First-principles data

With r²SCAN+rVV10 with HSE06 band edges, we obtain for O on As's site in Ga5As3Se3 in Pmm2 (site 1c at 0.5 0 0.25) a transition level above valence band (+1/-1) of 0.62 eV and a transition level below conduction band (+1/-1) of 0.85 eV. Calculations on a complex of O in an interstitial position and O in an interstitial position in beta-trisilicon tetranitride with r2SCAN meta-GGA (remark: O_i–O_i(-4) may not be converged; O_i–O_i can rearrange into a lower defect) yield a transition level above valence band (-2/-4) of 3.23 eV.